First-principles data

formula, space group, system, theory, remark, result
monoclinic SnMoSe4, "Cm, #8", "free-standing 2D crystal, 1-layer", PBEsol+DMFT, -, largest long-lived d-shell local moment in the paramagnetic state 0.177 Bohr magnetons; maximum short-time (τ = 0) d-shell moment 1.802 Bohr magnetons; quasiparticle mass renormalisation 1.115
triclinic Ti2Pd5, "P-1, #2", -, HSE06, -, DOS near EF (about ±0.4 eV) 0.448 states/eV per atom
L12 FePd3, Pm-3m, "Cu substituting for Pd, 1 in 24", HSE06, -, DOS near EF (about ±0.4 eV) 0.350 states/eV per atom; spin polarisation of the electronic states near the Fermi level -21.89 %; total magnetic moment per cell 36.19 Bohr magnetons; largest local magnetic moment (spin contribution) 3.833 Bohr magnetons
LuGe2TaO8, I-4, "neutral Ge vacancy (site 2 of 2), 24-atom cell", r2SCAN, doubtful, calculated largest gap near EF 2.347 eV
LaTi3O7, P21/m, -, WC, "doubtful: the average over energy may be far from the value at the Fermi level itself, and can even change the other way", DOS near EF (about ±0.4 eV) 0.290 states/eV per atom
trigonal Nb2C, "P-3m1, #164", "(11-20) face, d_slab = 6.2 Å", PBEsol, -, surface energy σ 3.36 J/m^2
AlB3N4, P-43m, "neutral B vacancy, 32-atom cell", rSCAN, -, total magnetic moment per cell 3 Bohr magnetons; largest local magnetic moment (spin contribution) 0.451 Bohr magnetons
tetragonal Zr4PtCu, "I422, #97", -, EAM (force field), without LO-TO splitting, highest phonon wavenumber at q = 0 (without LO–TO splitting) 226 cm-1
monoclinic CaInO2Cl, "C2/m, #12", "(1 0 0) face, d_slab = 10.8 Å", LDA, -, electron affinity 4.97 eV
rhombohedral SrNi2Ge, "R-3m, #166", "(11-20) face, d_slab = 8.2 Å", PET-OMat-S (machine-learned potential), -, surface energy σ 1.07 J/m^2
orthorhombic In3NP2, "Imm2, #44", "(1 0 0) face, d_slab = 7.9 Å", PET-MAD-S 1.6+D3(BJ) (machine-learned potential), -, surface energy σ 0.89 J/m^2
Pb2Sn2SSe3, P4mm, "(110) surface, 14.9 Å film", HSE06, -, ionization potential 4.17 eV